DFT results

r2SCAN predicts that MnGaGe (P4/nmm) has an enthalpy of formation of -0.12 eV/atom.